Crystal & Symmetry & System & Functional & Remark & Result \\
\hline
β-Ag2Te & P21/c & - & DFT-PBEsol & doubtful & DOS near EF (about ±0.4 eV) 0.090 states/eV per atom \\
CuMnSb & I-4m2 & neutral Sb vacancy (VSb), periodic cell with 24 atoms & DFT-r2SCAN & - & DOS near EF (about ±0.4 eV) 0.244 states/eV per atom; spin polarization ratio near the Fermi energy -1.06 %; M_tot per cell 0.235 Bohr magnetons; maximum spin magnetic moment on a single atom 4.188 Bohr magnetons \\
SnPtSe4 & P2/m & Sn-site In (InSn), 1 out of 4 & optB88-vdW & - & DOS near EF (about ±0.4 eV) 0.278 states/eV per atom \\
MoO3 & Pm-3m & - & RPBE & doubtful & DOS near EF (about ±0.4 eV) 0.226 states/eV per atom \\
WMo3N4 & P-3m1 & - & WC & - & DOS near EF (about ±0.4 eV) 0.395 states/eV per atom \\
InGaSe3 & R3c & Ga-site Ge (GeGa), 25% Ge doping & DFT-r2SCAN & - & DOS near EF (about ±0.4 eV) 0.137 states/eV per atom \\
TiS2 & P-3m1 & neutral interstitial S (S_i), periodic cell with 27 atoms & PBE+D3(BJ) & - & DOS near EF (about ±0.4 eV) 0.309 states/eV per atom \\
SnGe3 & Fmm2 & neutral antisite Sn on the Ge sublattice (SnGe) (next to 2 Ge and 2 Sn), periodic cell with 32 atoms & DFT-PBE & - & DOS near EF (about ±0.4 eV) 0.101 states/eV per atom \\
MnS & Fm-3m & Mn-site Cr (CrMn), 25% Cr doping & LAK & not the ground state & DOS near EF (about ±0.4 eV) 0.141 states/eV per atom; spin polarization ratio near the Fermi energy 69.68 %; M_tot per cell 19 Bohr magnetons; maximum spin magnetic moment on a single atom 4.537 Bohr magnetons \\
In3Ag & I4/mmm & - & revPBE & - & DOS near EF (about ±0.4 eV) 0.427 states/eV per atom \\
Mn3Ge & P63/mmc & Ge-site Al (AlGe), 1 out of 6 & DFT-PBE & doubtful & DOS near EF (about ±0.4 eV) 1.104 states/eV per atom; spin polarization ratio near the Fermi energy 22.96 %; M_tot per cell 28.83 Bohr magnetons; maximum spin magnetic moment on a single atom 1.640 Bohr magnetons \\
Ga5AsSb4 & R3m & - & DFT-PBEsol & doubtful & DOS near EF (about ±0.4 eV) 0.045 states/eV per atom \\
TiV3Co2Pd2Si4 & Pm & - & DFT-PBEsol & - & DOS near EF (about ±0.4 eV) 0.707 states/eV per atom; ΔE_mix vs. Pm TiV3Co4Si4 and Pm TiV3Pd4Si4 10.61 meV/atom \\
TiPt2Se6 & P-3m1 & neutral Se vacancy (VSe) (site 1 of 3), periodic cell with 36 atoms & rev-vdW-DF2 & - & DOS near EF (about ±0.4 eV) 0.336 states/eV per atom \\
Pt3Bi2S2 & I213 & B substituting for S, 1 in 8 & revPBE & - & DOS near EF (about ±0.4 eV) 0.282 states/eV per atom \\
pyrite-type RuO2 & - & - & DFT-PBE & - & DOS near EF (about ±0.4 eV) 0.490 states/eV per atom \\
NbTi3Si4 & Pmmm & neutral antisite Si on the Nb sublattice (SiNb), periodic cell with 32 atoms & DFT-PBE & - & DOS near EF (about ±0.4 eV) 0.564 states/eV per atom \\
Fe3Co2Ni & P-3m1 & Ni-site Pt (PtNi), 1 out of 6 & PW91 & - & DOS near EF (about ±0.4 eV) 0.962 states/eV per atom; spin polarization ratio near the Fermi energy -71.21 %; M_tot per cell 76.14 Bohr magnetons; maximum spin magnetic moment on a single atom 2.881 Bohr magnetons \\
CoAl & P4/mmm & Al-site Zn (ZnAl), -2% biaxial strain in the (001) plane, 1/16 doping & DFT-PBEsol & - & DOS near EF (about ±0.4 eV) 0.435 states/eV per atom \\
NaAlSi & P4/nmm & neutral interstitial O (O_i), periodic cell with 24 atoms & rSCAN & - & DOS near EF (about ±0.4 eV) 0.130 states/eV per atom \\
TaMoGe2Si2 & Amm2 & - & DFT-PBE & - & DOS near EF (about ±0.4 eV) 0.305 states/eV per atom \\
SnSiGe2 & P3m1 & - & DFT-PBE & - & DOS near EF (about ±0.4 eV) 0.110 states/eV per atom \\
Nb2CP MAX phase & - & C-site B (BC), 1 out of 8 & DFT-PBEsol & - & DOS near EF (about ±0.4 eV) 0.327 states/eV per atom \\
AgAl & P2/m & Ag-site Zn (ZnAg) (next to 10 Ag and 2 Al), 1 out of 16 & DFT-PBEsol & doubtful & DOS near EF (about ±0.4 eV) 0.283 states/eV per atom \\
Si9C & R3m & - & DFT-PBE & - & DOS near EF (about ±0.4 eV) 0.062 states/eV per atom \\
Si2CGe & P3m1 & neutral antisite Si on the C sublattice (SiC), periodic cell with 36 atoms & r²SCAN+D3(BJ) & - & DOS near EF (about ±0.4 eV) 0.217 states/eV per atom \\
Ga2Al2N2AsP & Pm & - & AM05 & - & DOS near EF (about ±0.4 eV) 0.112 states/eV per atom \\
Ge5Sn7 & Cm & Sn-site As (AsSn) (site 2 of 7), 14.3% As doping & DFT-PBE & - & DOS near EF (about ±0.4 eV) 0.255 states/eV per atom \\
Ru5GeSi4 & R-3m & Si-site Al (AlSi) (8-fold site), 25% Al doping & DFT-PBEsol & - & DOS near EF (about ±0.4 eV) 0.209 states/eV per atom \\
fcc Ni & - & neutral interstitial O (O_i), periodic cell with 27 atoms & DFT-PBE & - & DOS near EF (about ±0.4 eV) 1.530 states/eV per atom; spin polarization ratio near the Fermi energy -65.73 %; M_tot per cell 17.3 Bohr magnetons; maximum spin magnetic moment on a single atom 0.661 Bohr magnetons \\
L12 PdPt3 & - & - & LAK & doubtful & DOS near EF (about ±0.4 eV) 1.522 states/eV per atom; ΔE_mix vs. Fm-3m Pd and Fm-3m Pt -30.95 meV/atom \\
ZrBr3 & P63/mcm & - & PW91 & doubtful & DOS near EF (about ±0.4 eV) 0.328 states/eV per atom \\